DFT results

Calculations on Nb-terminated A15 Nb3Al(110) with a flat, clean surface (cleaved so that the top layer lies 0.92 Å above the next layer, (Al), 1×1 cell) with r²SCAN (remark: not checked against measurements) yield a fraction of electrons reflected into another band of 0.46.
Calculations on clean, atomically flat MnP-type PdSi(010) surface (p(1×1) cell) with r²SCAN (remark: not checked against measurements) yield a fraction of electrons reflected into another band of 0.30.
With r²SCAN, we obtain for clean, flat fcc Ir(111) surface (p(1×1) cell) (remark: not checked against measurements) a fraction of electrons reflected into another band of 0.39.
With r²SCAN, we obtain for flat, uncontaminated (10-11) face of C40 NbSi<sub>2</sub> with Si as the outermost layer (terminated with the top layer 0.50 Å above the next (Nb/Si) layer, (1×1) surface cell) (remark: not checked against measurements) a fraction of electrons reflected into another band of 0.17.
With r²SCAN, we obtain for Al-terminated D022 Al3Nb(101) with a flat, clean surface (cleaved so that the top layer lies 0.88 Å above the next layer, (Nb), 1×1 cell) (remark: not checked against measurements) a fraction of electrons reflected into another band of 0.09.
Calculations on Si-terminated C54 TiSi2(011) with a flat, clean surface (cut with its top layer 0.96 Å above the next (Ti) layer, primitive surface cell, with a the shortest axis and c the longest) with r²SCAN (remark: not checked against measurements) yield a fraction of electrons reflected into another band of 0.41.
Calculations on clean, atomically flat MnP-type PtSi(010) surface (p(1×1) cell) with r²SCAN (remark: not checked against measurements) yield a fraction of electrons reflected into another band of 0.10.
With r²SCAN, we obtain for D513 Ni2Al3(11-20) with a flat, clean surface (p(1×1) cell) (remark: not checked against measurements) a fraction of electrons reflected into another band of 0.14.
Calculations on Mo-terminated A15 Mo3Si(111) with a flat, clean surface (p(1×1) cell) with r²SCAN (remark: not checked against measurements) yield a fraction of electrons reflected into another band of 0.75.
With r²SCAN, we obtain for CsCl-type RuAl(110) with an ordered adlayer of one H atom per primitive surface cell (primitive surface cell) (remark: not checked against measurements; the layer's order was imposed; the layer has no moiré or disorder to scatter from) a fraction of electrons reflected into another band of 0.29.
With r²SCAN, we obtain for Al-terminated P21/m AuAl(001) with a flat, clean surface (cut with its top layer 1.02 Å above the next (Au) layer, primitive surface cell, cell with β = 92°) (remark: not checked against measurements) a fraction of electrons reflected into another band of 0.28.
Calculations on Co/Si-terminated B20 CoSi(100) with a flat, clean surface (terminated with the top layer 0.87 Å above the next (Co/Si) layer, (1×1) surface cell) with r²SCAN (remark: not checked against measurements; leaves out conduction by topological surface states) yield a fraction of electrons reflected into another band of 0.38.
With r²SCAN, we obtain for Al-terminated A15 Mo3Al(111) with a flat, clean surface (p(1×1) cell) (remark: not checked against measurements) a fraction of electrons reflected into another band of 0.53.
Calculations on Al-terminated fluorite AuAl2(111) with a flat, clean surface (cleaved so that the top layer lies 0.87 Å above the next layer, (Au), 1×1 cell) with r²SCAN (remark: not checked against measurements) yield a fraction of electrons reflected into another band of 0.53.
With r²SCAN, we obtain for ideal flat Si-terminated LaSi<sub>2</sub>(001) surface in the ThSi<sub>2</sub>-type phase, free of adsorbates (cleaved so that the top layer lies 1.09 Å above the next layer, (Si), 1×1 cell) (remark: not checked against measurements) a fraction of electrons reflected into another band of 0.07.